{"compound": "IrTl2AsO8", "space_group": "Cmmm", "method": "PBEsol", "magnetic moment per atom [μB/atom]": 0.11}